r²SCAN gives Li5OP (space group P4/mmm, tetragonal) a density ρ of 1.752 g/cc, an average nearest-neighbor distance of 2.267 Å, an a-axis length of 3.722 Å, a unit-cell parameter c of 5.587 Å and an avg. NN distance at the O site (8 neighbors) of 2.173 Å.

r²SCAN predicts that Be3Se4Zn (space group P-43m, cubic) has a density ρ of 4.572 g/cc, an average nearest-neighbor distance of 2.276 Å, an a-axis length of 5.293 Å, a mean separation ⟨d⟩ between zinc and its 4 closest neighbors of 2.401 Å and a mean separation ⟨d⟩ between beryllium and its 4 closest neighbors of 2.258 Å.

r²SCAN predicts that C6PbSi5 (space group P31m, trigonal) has a density ρ of 5.099 g/cc, an average nearest-neighbor distance of 1.912 Å, an a-axis length of 5.500 Å, a unit-cell parameter c of 5.217 Å and an avg. NN distance at the Pb site (4 neighbors) of 2.228 Å.

As measured, Mg3N2 (Ia-3) has a density of 2.704 g/cm³ (X-ray). r²SCAN gives anti-B-sesquioxide-type Mg3N2 (space group C2/m, monoclinic) a density ρ of 2.914 g/cc, an average nearest-neighbor distance of 2.086 Å, an a-axis length of 13.24 Å, a lattice parameter b of 3.284 Å, a unit-cell parameter c of 8.076 Å and a conventional unit cell angle β of 100.7 deg.

r²SCAN predicts that PdPt3Zn4 (space group P4/mmm, tetragonal) has a density ρ of 14.04 g/cc, an average nearest-neighbor distance of 2.650 Å, an a-axis length of 2.872 Å, a unit-cell parameter c of 13.67 Å and an average first-shell bond length around the Pt site of 2.790 Å.

r²SCAN gives Ru2SiV (space group P4/mmm, tetragonal) a density ρ of 9.138 g/cc, an average nearest-neighbor distance of 2.526 Å, an a-axis length of 2.919 Å, a unit-cell parameter c of 5.998 Å and an avg. NN distance at the V site (12 neighbors) of 2.709 Å.

PBEsol gives CdCoCu4O6 (space group Pmm2) (remark: not the ground state) a density ρ of 6.661 g/cc, an average nearest-neighbor distance of 1.935 Å and a lattice parameter b of 9.766 Å.

HSE06+D3 predicts that ClH3O (space group R3m, rhombohedral) has a density ρ of 1.555 g/cc, an average nearest-neighbor distance of 1.193 Å, an a-axis length of 4.825 Å and an avg. NN distance at the Cl site (3 neighbors) of 1.922 Å.

r²SCAN predicts that Ge2Mg3O8Zn (space group R-3m, rhombohedral) has a density ρ of 4.834 g/cc, an average nearest-neighbor distance of 1.864 Å, an a-axis length of 5.865 Å, a unit-cell parameter c of 14.24 Å and an avg. NN distance at the Ge site (4 neighbors) of 1.781 Å.

r²SCAN predicts that Be2CdMg3Te6 (space group Cm, monoclinic) has a density ρ of 4.475 g/cc, an average nearest-neighbor distance of 2.601 Å, an a-axis length of 7.569 Å, a lattice parameter b of 13.10 Å, a unit-cell parameter c of 7.253 Å and a conventional unit cell angle β of 90.05 deg.

r²SCAN gives MgCdZn2Te4 (space group P3m1) a density ρ of 5.123 g/cc, an average nearest-neighbor distance of 2.696 Å, an a-axis length of 4.447 Å, a unit-cell parameter c of 14.72 Å and an avg. NN distance at the Te site (4 neighbors) of 2.737 Å.

In the lab, AuMn (P4/mmm) shows a = 3.28, c = 3.14 Å (B2, tetragonally deformed). r²SCAN predicts that AuMn (space group P4/mmm, tetragonal) has a density ρ of 12.71 g/cc, an average nearest-neighbor distance of 2.776 Å, an a-axis length of 3.202 Å, a unit-cell parameter c of 3.211 Å and an avg. NN distance at the Au site (12 neighbors) of 2.918 Å.